The reaction WCl5 → WCl4* + Cl* on amorphous SiO2 with 4.1 OH per nm² (1.45 nm² cell, gas at 10 Pa) was studied in transition-state theory on r2SCAN+rVV10 (remark: this method missed its lab check on sticking probabilities; one patch of a glass that a learned potential made; the slab has a lower form; with estimated vibrations), where its log10 of net reaction events per site per second at 150 °C, disregarding competing reactions equals -23.4, its log10 of net reaction events per site per second at 250 °C, disregarding competing reactions equals -19.0, its log10 of net reaction events per site per second at 350 °C, disregarding competing reactions equals -16.0 and its log10 of net reaction events per site per second at 450 °C, disregarding competing reactions equals -13.8.